Simulation summary

FeMo₃Al₂ [P3m1] by EAM (force field) (remark: not the ground state) -> V/N 15.7 Å³/atom
Ba₂BiTaO₆ [C2/m], under uniaxial strain of +2% in the [001] direction, other dimensions fixed by DFT-PBEsol -> low-frequency dielectric constant 124.0